Computed values

* HfO2 (Pca2_1), (C_{O}–C_{O}) defect complex, in its lowest form at each charge: HSE06 (remark: not checked against measurements) V_rel (q = +1, EF = VBM) 7.5 Å3, defect relaxation volume in charge state +1 at EF = E_CBM 8.9 Å3
* Na–Hf pair (neutral atoms, isolated), lowest electronic state found, relative to the separate atoms: scalar-relativistic PBE0 (remark: not checked against measurements) E_int at R = 0.6 Å 625.6 eV, E_int at R = 0.7 Å 357.7 eV, E_int at R = 0.8 Å 217.1 eV
* clean Mo(110) surface, reaction [C6H17N2Si]* + Ru(tmm)(CO)3 → [C6H17N2Si]Ru(tmm)(CO)2* + CO (Ru(tmm)(CO)3 = tricarbonyl(trimethylenemethane)ruthenium) at a full inhibitor layer of bis(dimethylamino)dimethylsilane (bound by SiMe2(NMe2)2 → SiC6H17N2* + ½ H2; 2.0 per nm²), 1.54 nm² cell, gas at 10 Pa: transition-state theory on optB88-vdW//r²SCAN+rVV10 (remark: not checked against measurements; an upper limit; from a constrained structure, not a true saddle; the true top may be higher; with estimated vibrations) log10(k/s⁻¹) from the adsorbed state at 250 °C -5.3
* amorphous oxide with a metal composition of In:Ga:Zn = 1:3:6, Ga atom (bonded to 4 O at 1.79 to 1.87 Å), defect-free, quenched sample 3: HSE06 on r²SCAN geometries (remark: such values missed their lab check; a learned potential made the glass) quadrupole interaction constant C_Q of the ⁷¹Ga nucleus -16.2 MHz
* gaseous InMe3(NHMe2), name: (dimethylamine)trimethylindium: ωB97M-V//ωB97X-D3(BJ) (remark: not checked against measurements; the ion is at best metastable; a dipole-bound anion wouldn't show in this basis) adiabatic electron affinity EA_ad (anion fragments into a weakly bound complex) -0.34 eV
* 3-atom Rh nanocluster on β-Si3N4(10-10) whose surface holds 4.5 NH2 and 4.5 NH per nm², lowest form found, unreacted with the surface: r²SCAN+rVV10 (remark: this method missed its lab check; an atom lies within the surface; may include a change of the surface itself; the flat form isn't level) Eb = [n E_adatom/slab − E_cluster/slab − (n − 1) E_slab]/n 0.92 eV, detachment energy of one atom to an isolated adatom 1.99 eV
* the aqueous cleavage of the Ge-Sn bond of GeH3-SnH3 (a cluster model of GeSn) by F⁻, 3 further explicit waters, etchant at 1 mol/L, direct path with no adduct: DLPNO-CCSD(T)/CBS//B3LYP-D4 plus ωB97M-V/SMD solvation (remark: this method missed its lab check; the change with temperature is unreliable) log10 k (Eyring, per bond, k in s⁻¹, 80 °C, 1 M etchant) -12.3
* clean Cu(111) surface, (cyclopentadienyl)tris(dimethylamido)hafnium adsorbed on a full inhibitor layer of benzenethiol (bound by PhSH → C6H5S* + ½ H2; 5.4 per nm²), less one molecule per cell,, 1.48 nm² cell: transition-state theory on r²SCAN+rVV10 (remark: not checked against measurements; with estimated vibrations) log10 k_des (k_des in s⁻¹) for desorption of the intact molecule at 150 °C 12.2
* the reaction C2* → 2 C* on Si-terminated IrSi(011) (axes b < a < c): harmonic transition-state theory on r²SCAN+rVV10//rev-vdW-DF2 (remark: the same calculation in rev-vdW-DF2 missed its lab check on barriers; a lower path, on which other bonds change too, may exist) log10 of the forward rate constant in s⁻¹ at 200 °C -15.9, log10 of the forward rate constant in s⁻¹ at 300 °C -10.9, log10 of the forward rate constant in s⁻¹ at 400 °C -7.3, log10 of the reverse reaction rate per site in s⁻¹ at unit coverages and 300 °C -0.4
* amorphous oxide with a metal composition of In:Ga:Zn = 4:2:3, O atom (bonded to 2 In and 1 Ga; 2.80 Å from the defect) at interstitial H (charge +1; as a hydroxyl; nearest metals Zn at 2.4 Å, Zn at 2.5 Å, Zn at 2.6 Å, In at 2.8 Å and In at 3.6 Å): HSE06 on r²SCAN geometries (remark: such values missed their lab check; a learned potential made the glass; includes a lasting rearrangement of the glass) electric quadrupole coupling constant C_Q of the O-17 nucleus 5.80 MHz
* gaseous CoH, name: cobalt monohydride: r²SCAN-D4//ωB97X-D3(BJ) (remark: not checked against measurements) vertical ionization potential 8.18 eV, adiabatic IP 8.19 eV, VEA 0.72 eV
* reaction Ru(CH2CHCH2)2(cod)* + O* → Ru(CH2CHCH2)(cod)* + CH2CHCH2O* on Ru(0001), cod: 1,5-cyclooctadiene: harmonic transition-state theory on rev-vdW-DF2 (remark: this method missed its lab check on barriers; only an estimate, as no saddle converged) log10 of the forward rate constant in s⁻¹ at 200 °C, per site at unit coverages -1.9, log10 of the forward rate constant in s⁻¹ at 300 °C, per site at unit coverages 0.7, log10 of the forward rate constant in s⁻¹ at 400 °C, per site at unit coverages 2.5, log10 of the reverse reaction rate per site in s⁻¹ at unit coverages and 300 °C -13.1